formula	symmetry	functional	heat of formation [eV/atom]
FeSbS	P2_1/c	DFT (r2SCAN)	-0.3